Computed values

Formula, Space group, Functional, Result
RbHgRhF6, P312, r2SCAN, nearest neighbours (Rh–F) 1.98 Å; nearest neighbours (Hg–F) 2.33 Å; nearest neighbours (Rb–F) 2.80 Å
YbRuIrSi2, I-4m2, r2SCAN, nearest neighbours (Ir–Si) 2.37 Å; nearest neighbours (Ru–Si) 2.37 Å; nearest neighbours (Yb–Si) 3.17 Å
Ca2ScIr7P3, Cm, r2SCAN, nearest neighbours (Ir–P) 2.23 Å; nearest neighbours (Ca–P) 2.75 Å; nearest neighbours (Sc–Ir) 2.77 Å; nearest neighbours (Ir–Ir) 2.78 Å
Hf2BTe, R-3m, r2SCAN, nearest neighbours (Hf–B) 2.41 Å; nearest neighbours (Hf–Te) 2.98 Å